First-principles data

niobium boride (Nb5B6) in Cmmm, axes labelled so that a is shorter than b / GGA-PBEsol (remark: not checked against measurements) / ballistic conductance per unit area across the (001) plane: 0.579 ×10¹⁵ S/m² / ballistic conductance per unit area across the (100) plane: 0.640 ×10¹⁵ S/m² / ballistic conductance per unit area across the (010) plane: 0.597 ×10¹⁵ S/m² / ballistic conductance per unit area across the (110) plane: 0.640 ×10¹⁵ S/m² / ballistic conductance per unit area across the (101) plane: 0.592 ×10¹⁵ S/m² / ballistic conductance per unit area across the (011) plane: 0.579 ×10¹⁵ S/m²